Calculated properties

According to OFR2, an I dopant on a Se site in Th3P4-type La3Se4 (1 in 16) (remark: doubtful: it includes the strain energy of another functional's geometry) has a ΔE_sub of 1.8 eV. At the r2SCAN+D4 level, a neutral Mg-on-Cd antisite (site 1 of 3) in MgCd6ZnS8 in P-42m (32-atom cell, from the pure elements) (remark: doubtful: it includes the strain energy of another functional's geometry) shows a formation enthalpy of -1.7 eV. At the PBEsol level, In2Au3PdNi3 in Cm, monoclinic shows a near-Fermi-level density of states (DOS, window half-width ≈ 0.4 eV) of 0.650 states/eV per atom, a G_VRH of 32.23 GPa, a Hill-averaged Young's modulus of 90.82 GPa, a highest Gamma-point phonon wavenumber of the calculated cell of 202.5 cm-1, an energy relative to the composition-weighted average of Pd4Au3In2 and Ni4Au3In2 in their C2/m forms of 16.73 meV atom⁻¹ and a Poisson's ratio (Hill) of 0.409. At the PBEsol level, a (11-20) slab of Bi2SrO6 in P-31m, trigonal (5.6 Å film) shows an E_vac − E_VBM of 7.1 eV. At the HSE06 level, a neutral Zn-site vacancy (4-fold site) in Zn2GeSiN4 in Pm, monoclinic (32-atom cell, from the pure elements) (remark: doubtful: it includes the strain energy of another functional's geometry) shows a formation enthalpy of 5.5 eV. According to HSE06, a neutral C-site vacancy in a sheet of Ti2CF2 (45-atom cell) has a vacuum work function of 4.4 eV. According to LDA, a sheet of SbSeCl in P3m1 (2 layers) (remark: doubtful) has an E_vac − E_CBM of 4.6 eV. At the HSE06 level, a neutral Ta vacancy in TaPt in P4/nmm (32-atom cell, Pt-rich) (remark: doubtful: it includes the strain energy of another functional's geometry) shows a formation enthalpy of 2.8 eV. According to revTPSS, the (11-20) surface of AgF2H in R-3m (5.5 Å film) (remark: doubtful: it includes the strain energy of another functional's geometry) has a surface energy γ of 0.2 J/m2. At the HSE06 level, Nb4Li12PO13 in P1, triclinic (remark: doubtful) shows a theoretical width of the largest electronic gap close to EF of 0.753 eV. According to HSE06, a (100) slab of AlZn2Cu5 in I4/mmm, tetragonal (7.4 Å film) (remark: doubtful) has a near-Fermi-level density of states (DOS, window half-width ≈ 0.2 eV) of 0.297 states/eV per atom. According to PBEsol, Zn2CdMgS4 in I-42m, tetragonal has an enthalpy of formation of -0.9 eV per atom.